Simulation summary

optB88-vdW gives Te in P3121 (+1.5% shear strain between [0001] and [1-100]) a lowest optical phonon at the zone centre (negative if imaginary) of 81.52 cm⁻¹. DFT-PBEsol predicts that GeSi2N4 in Fd-3m has a lowest optical phonon at the zone centre (negative if imaginary) of 258.2 cm⁻¹, a mean lattice thermal conductivity at 300 K of 89.09 W/(m K) and a mean lattice thermal conductivity at 300 K with a single isotope of each element of 98.01 W/(m K).